Q: What does r²SCAN+rVV10 give for an Al atom (in AlCl2; bonded to 2 Cl, and to Si of the surface) of reacted AlMeCl2 (split into AlCl2 (on Si) and CH3 (on Si)) on bare Si(100) p(2×2) surface with tilted dimers (areal coverage of 0.85 per square nanometer) (remark: other products may be lower)?
A: The shortest bond length Al-Cl is 2.09 Å, the longest bond length Al-Cl is 2.11 Å, the bond length Al-Si (to the surface) is 2.39 Å and the height above the adsorbate-free surface's top heavy atom is 1.5 Å.

Task: estimate the r²SCAN+rVV10 result for an Al atom (bonded to 4 Cl) of intact adsorbed Al2Cl6 on (101)-oriented α-cristobalite SiO₂ with a single-silanol surface concentration of 4.9 × 10¹⁴ cm⁻² (areal coverage of 0.61 per square nanometer) (remark: partly dissociated, with a bond stretched by over 18%; at best metastable, as a reacted form is lower).
Answer: shortest bond length Al-Cl 2.09 Å, longest bond length Al-Cl 2.31 Å and height above the adsorbate-free surface's top heavy atom 2.5 Å